DFT results

PBEsol gives CdMg<sub>2</sub>Se<sub>4</sub>Zn (P4/mmm, tetragonal) (remark: without LO-TO splitting) an ω<sub>max</sub>(Γ) of 212 cm-1.